First-principles data

formula, space group, method, result
Pu2Br3F2, C2/m, r²SCAN+rVV10, conduction-band density-of-states effective mass 9.4 mₑ; effective conduction band density of states (300 K) 7.2e+20 cm⁻³; energy separation to the next conduction band of the same spin 0.16 eV; ΔE from CBM to opposite-spin CBM 1.49 eV; hole effective mass 37 mₑ; mdh* 17 mₑ
tetragonal barium magnesium zinc silicide (BaMgZnSi2), "I-4m2, No. 119", r2SCAN, plasma energy ħω_p 2.49 eV; Fermi-surface rms average of vF 6.33 ×10⁵ m/s; ρλ 51.5 ×10⁻¹⁶ Ω m²; lowest plasma frequency ωp 2.28 eV; plasma frequency along the direction where it is highest 2.59 eV; best-axis ρλ 49.2 ×10⁻¹⁶ Ω m²
KCu2(SO4)2(OH)2, C2/m, r2SCAN, C44 31.6 GPa; C55 26.2 GPa; C66 22.0 GPa; C15 12.4 GPa; C25 10.7 GPa; C35 7.0 GPa
CaSc4Sb5, Immm, r²SCAN+rVV10, L* 70; CIELAB a* 0.00; CIE b* -2; chroma C* 2